Computed values

Q: What does optB88-vdW//r2SCAN+rVV10 give for the reaction [C6H6N]* + MoCl5 → Cl* + [C6H6N]MoCl4 at a full inhibitor layer of aniline (bound by aniline + OH* → C6H6N* + H2O; 2.7 per nm²) on OH-terminated amorphous TiO2 (4.1 OH nm⁻²) (slab cell with a surface area of 1.46 nm²) (remark: not checked against measurements; one patch of a glass that a learned potential made)?
A: The reaction energy (from the separated reactants to the separated products) is -0.52 eV.

Task: estimate the a collision-limit estimate on CCSD(T)//PBE0-D3(BJ) result for the gas-phase reaction TaCl4(OH) → TaCl3(OH) + Cl (remark: not checked against measurements).
Answer: log10 of an upper bound on the high-pressure rate constant in s⁻¹ (200 °C) -23.1, log10 of an upper bound on the high-pressure rate constant in s⁻¹ (300 °C) -16.0 and log10 of an upper bound on the high-pressure rate constant in s⁻¹ (400 °C) -11.1

Task: estimate the harmonic transition-state theory on RPBE//rev-vdW-DF2 result for the reaction Ru(PhEt)(chd)* → Ru(chd)* + PhEt* on Ru(0001) precovered with 5.0 H per nm² (1.59 nm² cell, PhEt: ethylbenzene, chd: 1,3-cyclohexadiene) (remark: the search may have missed a lower arrangement of the layer; the path may rise further; only an estimate, as no saddle converged; may be too fast, as any rise to the separated fragments isn't counted; the reactant is unbound in this method, so this means little).
Answer: log10 of the forward rate constant in s⁻¹ (200 °C) -1.1, log10 of the forward rate constant in s⁻¹ (300 °C) 1.2 and log10 of the forward rate constant in s⁻¹ (400 °C) 2.9

Task: estimate the harmonic transition-state theory on RPBE//rev-vdW-DF2 result for the dissociation of adsorbed CH3OH into adsorbed CH2OH and H on F-precovered Mo(110) (7.1 F atoms per nm²) (lateral cell area: 1.12 nm²) (remark: the barrier may be too high, as the path starts above the reactants' lowest state; the layer rearranges into a higher form than its reference, and a lower one may exist; any barrier to entering the layer is left out).
Answer: log10 of the reaction probability per collision from the gas (300 °C, if the layer doesn't block it) -12.9

Task: estimate the PBEsol ΔSCF on HSE06 geometries result for a Ga atom (bonded to 4 O at 1.79 to 1.89 Å; 2.5 Å from the defect's centre; 0.7 Å into the amorphous In3GaZn2O8 from the interface) at an O vacancy with added H (charge +3; 2.2 Å into the amorphous In3GaZn2O8 from the interface) in a stack of bilayer of a-Al2O3 on top of a-In3GaZn2O8 (remark: atoms' shifts narrowly missed their lab check; one small model of the interface; includes a wider rearrangement of the stack; atoms move off their sites; the passivant doesn't stay bonded at the defect).
Answer: core-level Ga 2p binding-energy shift (relative to the mean line inside the amorphous In3GaZn2O8 without the defect) 0.22 eV, initial-state part of the Ga 2p shift (relative to the mean line inside the amorphous In3GaZn2O8 without the defect) 0.15 eV and final-state (screening) part of the Ga 2p shift (relative to the mean line inside the amorphous In3GaZn2O8 without the defect) 0.07 eV

Q: What does B2GP-PLYP-D3(BJ)//ωB97X-D3(BJ) give for the gas-phase ion-pair formation e⁻ + Ga(NMe2)3 → Ga(NMe2)2⁺ + NMe2⁻ + e⁻ (remark: not checked against measurements)?
A: The thermochemical threshold energy at 0 K is 8.88 eV.

Q: What does B2GP-PLYP-D3(BJ)//ωB97X-D3(BJ) give for the gas-phase ion-pair formation e⁻ + PMe2(NEt2) → PMe2⁻ + NEt2⁺ (rearranged) + e⁻ (remark: not checked against measurements)?
A: The thermochemical threshold energy at 0 K is 7.45 eV.

Task: estimate the transition-state theory on HSE06-D3(BJ)//r2SCAN+rVV10 result for the reaction O-H* + Hf(MeCp)2Me(OMe) → O-Hf(MeCp)2Me* + MeOH (Hf(MeCp)2Me(OMe) = methoxo(methyl)bis(methylcyclopentadienyl)hafnium) at a full inhibitor layer of bis(dimethylamino)dimethylsilane (bound by SiMe2(NMe2)2 + H* → SiC4H12N* + C2H7N; 1.7 per nm²), less one molecule per cell, on amorphous HfO2 with 6.7 OH per nm² (1.19 nm² cell, gas at 10 Pa) (remark: not checked against measurements; one patch of a glass that a learned potential made; with estimated vibrations).
Answer: Arrhenius activation energy of the reaction from the adsorbed state (250 °C) 1.07 eV, log10 of the rate constant of the reaction from the adsorbed state in s⁻¹ (250 °C) -0.5 and log10 of the reaction probability per collision (250 °C) -4.3